First-principles data

We ran r2SCAN+rVV10 on a C atom (in C6H17N3Zr; bonded to 2 H and N) of the adsorbed product of the step O-Zr(NMe2)3* + H → O-Zr(NMe2)2(NMeCH2)* + H2 (earlier: Zr(NMe2)4 binds at O-H and loses NMe2 as HNMe2) on (101)-oriented α-cristobalite SiO₂ with a single-silanol surface concentration of 4.9 × 10¹⁴ cm⁻² (at a coverage of 0.61/nm²) (remark: the product may have lower forms) and found that its bond distance R(C–H) is 1.08 Å, its bond distance R(C–N) is 1.35 Å and its height z (z = 0 at the top heavy atom of the adsorbate-free surface) is 3.7 Å. We ran r2SCAN+rVV10 on a C atom (in C4H10In; bonded to 3 H and C; one of 2 alike) of the adsorbed product of the step O-H* + InEt3 → O-InEt2* + C2H6 on hydroxylated (0001) surface of wurtzite ZnO with 5.6 bridging OH groups per nm² (at a coverage of 0.92/nm²) (remark: the slab has an unscreened polarization field; the product may have lower forms) and found that its bond distance R(C–H) is 1.10 Å, its internuclear distance of the carbon-carbon bond is 1.53 Å and its height z (z = 0 at the top heavy atom of the adsorbate-free surface) is 1.7 Å. When a C atom (in CH3; bonded to 3 H, and to Si of the surface) of reacted AlMe2Cl (split into CH3AlCl (on Ge and Si) and CH3 (on Si)) on pristine Si₀.₅Ge₀.₅(100) with buckled dimers in a p(2×2) arrangement (at a coverage of 0.82/nm²) is calculated with r2SCAN+rVV10 (remark: one random arrangement of the alloy; other products may be lower), the bond distance R(C–H) is 1.09 Å, the r(C_ads–Si_surf) is 1.88 Å and the height z (z = 0 at the top heavy atom of the adsorbate-free surface) is 1.3 Å.